We ran PET-OMat-S (machine-learned potential) on dihafnium sulfide (space group #194) (+1% (11-20) biaxial strain) and found that its volume is 19.7 Å³ per atom.
We ran PBE on ordered Cd0.25Hg0.5Zn0.25Te (space group #25) (-1.2% strain applied along the [001] axis) and found that its energy relative to the unstrained cell is 0.393 meV/atom and its uniaxial stress, positive in tension is -0.288 GPa.
When TiSiN2O (space group #4) is calculated with PBE, the calculated smallest direct gap is 2.441 eV.
We ran PBE+D3(BJ) on ordered In0.5Ga0.5S (space group #156) and found that its lowest optical phonon at the zone centre (negative if imaginary) is 22.92 cm⁻¹.